DFT results

r²SCAN+rVV10 gives Pt replacing Fe in FeGa5 in No. 140 (site fraction 1/8) (remark: doubtful: it includes the strain energy of another functional's geometry) a substitution energy of -1.6 eV.